Cu6InSn (P-6m2) by PBEsol → heat of formation -0.02 eV per atom
orthorhombic Al2In2NSb3 (Pmm2, No. 25) by PBEsol → heat of formation -0.09 eV per atom
monoclinic ordered PbS0.75Te0.25 (C2/m, No. 12) by r2SCAN → volume 28.5 Å³ per atom
Pb3Nb2O8 (R-3m), on the lattice of Ba3Nb2O8 by MS2 → calculated band-gap energy 3.18 eV; vs observed: unstrained Pb3Nb2O8 (phase not stated): band gap 2.72 eV
rhombohedral YSc2S (R-3m, No. 166) by SevenNet-l3i5 (machine-learned potential) (remark: without LO-TO splitting) → maximum zone-center phonon frequency (no LO-TO splitting) 220 cm-1
K2ScRuO6 (Fm-3m) by MS0 → volume 12.8 Å³ per atom
Pb2ZnWO6 (I4/m) by WC → CBM effective mass 1.33 m_e
HfTi2Ta2N5 (R-3m) by BEEF-vdW → volume 10.5 Å³ per atom
hexagonal PbAu (P63/mmc, No. 194) by HSE06 → heat of formation -0.08 eV per atom
rhombohedral OsCsF6 (R-3m, No. 166), +0.5% axial strain in the [1-100] direction by OFR2 → net magnetization 0.38 Bohr magnetons per atom
CaSiF6 (R-3) by mTASK → optical transition energy (median) 23.68 eV
orthorhombic Au2V (Immm, No. 71) by PET-OMat-S (machine-learned potential) (remark: not the ground state; doubtful: it relaxed to a cell whose proportions differ from the given one's by over 8%) → heat of formation -0.02 eV per atom
HfIr6Sn (P4/mmm) by vdW-DF2 → calculated band-gap energy 0.00 eV
orthorhombic InSb (Cmcm, No. 63), under 2 GPa pressure by HSE06 → average DOS within approximately ±0.4 eV of the Fermi level 0.284 states/eV per atom
trigonal CoP2O6 (P-31m, No. 162), same cell size and shape as CoAs2O6 by HSE06 → maximum site-projected spin moment 2.793 Bohr magnetons
monoclinic SnSeO5 (C2/c, No. 15) by BEEF-vdW → optical transition energy (median) 8.445 eV
trigonal AgNi4Ir (P3m1, No. 156) by PBEsol (remark: without LO-TO splitting) → maximum zone-center phonon frequency (no LO-TO splitting) 290 cm-1
LiVPtHg (F-43m), on the lattice of LiVPtZn by PBEsol → bulk modulus B_0 267 GPa
NiAg2Mn2O6 (R3), at 2 GPa by rMS-RPBEl → maximum site-projected spin moment 2.762 Bohr magnetons
TiGeO4 (I-4), +1.5% biaxial strain in the (001) plane by MACE-MPA-0+D3(BJ) (machine-learned potential) → volume 20.0 Å³ per atom
LiAlW2O8 (P-3m1) by PBEsol → frequency of the lowest Γ-point optical mode (negative values denote imaginary frequencies) -30.27 cm-1, relative permittivity ε_r (electronic contribution, averaged over directions) 3.423, onset of the high-absorption region (α ≥ 10/μm) 4.651 eV, optical reflectance for 589 nm light 13.24 %, refractive index at 589 nm 2.144, extinction coefficient at 589 nm 0.000
tetragonal SnCd4Ca5 (P4/mmm, No. 123), same cell size and shape as Ca5In4Sn by PBEsol → average DOS within approximately ±0.2 eV of the Fermi level 0.640 states/eV per atom
orthorhombic Ti2N2O (Cmc21, No. 36) by PBEsol+U → volume 16.7 Å³ per atom
orthorhombic NiFeCaSi2 (F222, No. 22) by r2SCAN+rVV10 → volume 14.9 Å³ per atom